We ran MS-B86bl on CrCdO6I (P-31m) and found that its calculated band gap is 0.00 eV.

We ran DFT (PBEsol) on trigonal Au$_2$CoInNi (P3m1) and found that its calculated band gap is 0.00 eV.

When tetragonal Co$_4$Rh (I4/m) is calculated with TASK, the calculated band gap is 0.00 eV.

When C14H14Cl2N2O4Pt (C2/c) (at 6 GPa) is calculated with HSE06+D3, the calculated band gap is 3.33 eV.

When trigonal Au$_2$Pd$_7$ (P$\bar{3}$1m) is calculated with HSE12s, the calculated band gap is 0.00 eV.

When monoclinic Nb$_4$Ru$_5$Ta (P2/m) is calculated with revTPSS, the calculated band gap is 0.00 eV.

We ran LAK on hexagonal Nb$_2$Se$_8$TaW (P$\bar{6}$m2) and found that its calculated band gap is 0.00 eV.

We ran HSE06 hybrid DFT on rhombohedral AgBaGaMg (R3m) ([0001] axis strained uniaxially by +3.6%) and found that its calculated band gap is 0.00 eV.